Task: estimate the r2SCAN with a full core hole result for an O atom (neighbours Ga at 1.84 Å (which has 4 O), Ga at 1.93 Å (6 O), Ga at 1.93 Å (5 O); 3.26 Å from the defect) at an O vacancy (charge 0; the missing O was bonded to 1 In and 3 Ga; nearest metals Ga at 1.3 Å, In at 2.2 Å, Ga at 2.4 Å, Ga at 3.0 Å and In at 3.5 Å) in non-crystalline In-Ga oxide of metal composition In:Ga = 1:5 (1 eV broadening, energies calibrated against the measured ZnO peak) (remark: not checked against measurements; a learned potential made the glass).
Answer: σ_peak (O K-edge absorption, 1st of 3 peaks) 1.00 Mb, absolute height of the 2nd of 3 peaks in the oxygen K-edge absorption spectrum 1.10 Mb and absolute height of the 3rd of 3 oxygen K-edge absorption peaks 0.64 Mb

Task: estimate the r2SCAN with half a core hole result for an O atom (neighbours Ga at 1.86 Å (which has 4 O), Ga at 1.89 Å (5 O), Ga at 1.92 Å (4 O)) in Ga2O3 in the amorphous phase (undefected host, quenched structure no. 7, broadening width 1 eV, energies corrected to reproduce the experimental peak in ZnO) (remark: not checked against measurements; a learned potential made the glass).
Answer: σ_peak (O K-edge absorption, 1st of 2 peaks) 1.42 Mb and absolute height of the 2nd of 2 peaks in the oxygen K-edge absorption spectrum 0.81 Mb